Calculated properties

According to r2SCAN, Y3BiO7 [P-1] (at 300 K) has a cubic anharmonic force as a percentage of the harmonic force at classical thermal displacements of 15, a percent of heat-carrying phonon scattering due to four-phonon processes of 14 and a coherence contribution to lattice thermal conductivity in percent of 16.